When Ag<sub>2</sub>GeIn in #225 is calculated with PET-OMat-S (machine-learned potential), the lowest optical phonon at the zone centre (negative if imaginary) is 54.74 cm⁻¹.